Formula & Space group & System & Method & Remark & Defect formation energy [eV] \\
\hline
monoclinic Cu$_{2}$RhSe$_{4}$ & P2/m & neutral Se vacancy ($\mathrm{V_{Se}}$) (next to 2 Cu, 1 Rh and 1 Se), 28 atoms per supercell, pure elements as reference & hybrid DFT (HSE06) & doubtful: it includes the strain energy of another functional's geometry & 1.94 \\
Al6PAs3Sb2 & Pm & neutral Li interstitial, 24-atom cell, from the pure elements & LAK & doubtful: it includes the strain energy of another functional's geometry & 0.86 \\
Au12CuIn3 & Amm2 & neutral N interstitial, 32-atom cell, from the pure elements & r2SCAN+D3(BJ)-ATM & - & 2.90 \\
Hf$_{2}$SnSe$_{6}$ & - & neutral Se vacancy ($\mathrm{V_{Se}}$) in a sheet, 36 atoms per supercell, pure elements as reference & DFT (PBEsol) & - & 1.09 \\
trigonal GaAlBP$_{3}$ & P3m1 & neutral P vacancy ($\mathrm{V_{P}}$) (site 1 of 6), 48 atoms per supercell, pure elements as reference & SevenNet-l3i5+D3(BJ) (machine-learned potential) & - & 2.85 \\
monoclinic InGa$_{3}$N$_{2}$As$_{2}$ & Pm & neutral As self-interstitial ($\mathrm{As_{i}}$), 32 atoms per supercell, pure elements as reference & r2SCAN+SOC & doubtful: it includes the strain energy of another functional's geometry & 1.55 \\
tetragonal Ti$_{2}$AlSn & P4/mmm & neutral Al vacancy ($\mathrm{V_{Al}}$), 32 atoms per supercell, pure elements as reference & hybrid DFT (HSE06) & doubtful: it includes the strain energy of another functional's geometry & 1.92 \\
rhombohedral tristrontium dibismuthide (Sr$_{3}$Bi$_{2}$) & R$\bar{3}$c & neutral Xe interstitial ($\mathrm{Xe_{i}}$), Bi-rich environment, 30 atoms per supercell & DFT (PBEsol) & - & 1.23 \\
trigonal Ba$_{2}$Mg$_{6}$Ga$_{3}$ & P31m & neutral Ga vacancy ($\mathrm{V_{Ga}}$), 33 atoms per supercell, pure elements as reference & DFT (LDA) & doubtful: it includes the strain energy of another functional's geometry & 1.12 \\
cubic V$_{6}$AlSn & Pm$\bar{3}$ & neutral Al vacancy ($\mathrm{Vac_{Al}}$), 32 atoms per supercell, pure elements as reference & PET-MAD-S 1.6 (machine-learned potential) & - & 4.03 \\
rhombohedral PdNi$_{3}$Se$_{6}$ & R3 & neutral Pd self-interstitial ($\mathrm{Pd_{i}}$), 30 atoms per supercell, pure elements as reference & TM & doubtful: it includes the strain energy of another functional's geometry & -0.10 \\
monoclinic Zn$_{2}$SnAs$_{3}$ & Cc & neutral Zn vacancy ($\mathrm{V_{Zn}}$) (site 1 of 2), 36 atoms per supercell, pure elements as reference & PET-MAD-S 1.6 (machine-learned potential) & - & 0.10 \\
monoclinic TiV$_{2}$WSi$_{8}$ & P2 & neutral vanadium vacancy ($\mathrm{Vac_{V}}$) (10-fold site), 36 atoms per supercell, pure elements as reference & PET-OMAD-S (machine-learned potential) & - & 3.29 \\
trigonal BaAlP$_{2}$O$_{8}$ & P$\bar{3}$m1 & neutral H interstitial ($\mathrm{H_{i}}$), 36 atoms per supercell, pure elements as reference & MACE-MPA-0 (machine-learned potential) & - & -1.76 \\
cubic Rb$_{2}$KCoH$_{6}$ & Fm$\bar{3}$m & neutral H vacancy ($\mathrm{V_{H}}$), 40 atoms per supercell, pure elements as reference & r2SCAN+rVV10 & - & 1.20 \\
monoclinic Hf$_{4}$SnSe$_{9}$Te & Cm & neutral Sn on the Hf site ($\mathrm{Sn_{Hf}}$) (site 1 of 4), 30 atoms per supercell, pure elements as reference & HSE06+D3(BJ) & doubtful: it includes the strain energy of another functional's geometry & 3.66 \\
tetragonal ScPt$_{2}$Zn & I4/mmm & neutral Sc vacancy ($\mathrm{V_{Sc}}$), 32 atoms per supercell, pure elements as reference & r2SCAN+rVV10 & - & 3.73 \\
tetragonal Pd$_{5}$Cu$_{4}$ & I4/mmm & neutral O interstitial ($\mathrm{O_{i}}$), Cu-rich environment, 27 atoms per supercell & r2SCAN+D3(BJ)-ATM & doubtful & 0.07 \\
monoclinic Ta$_{2}$Ni$_{5}$ & C2/c & neutral Ta self-interstitial ($\mathrm{Ta_{i}}$), Ni-rich environment, 28 atoms per supercell & r2SCAN+rVV10 & - & 6.09 \\
triclinic Ga$_{5}$Al$_{2}$As$_{2}$Sb$_{5}$ & P1 & neutral As on the Sb site ($\mathrm{As_{Sb}}$) (site 2 of 5), 28 atoms per supercell, pure elements as reference & DFT (LDA) & doubtful: it includes the strain energy of another functional's geometry & -0.18 \\
NbSe$_{2}$I$_{2}$ & - & neutral Nb vacancy ($\mathrm{V_{Nb}}$) in a sheet, 30 atoms per supercell, pure elements as reference & vdW-DF-cx & doubtful: it includes the strain energy of another functional's geometry & 4.11 \\
rhombohedral InGa$_{3}$Te$_{2}$Se$_{2}$ & R3m & neutral In vacancy ($\mathrm{V_{In}}$), 32 atoms per supercell, pure elements as reference & r2SCAN+D3(BJ)-ATM & - & 2.37 \\
rhombohedral HfZrCS & R3m & neutral S vacancy ($\mathrm{V_{S}}$), 28 atoms per supercell, pure elements as reference & DFT (PBEsol) & - & 4.46 \\
tetragonal BaMg$_{2}$AgIn & I4mm & neutral O interstitial ($\mathrm{O_{i}}$), 45 atoms per supercell, pure elements as reference & DFT (PBEsol) & - & -3.49 \\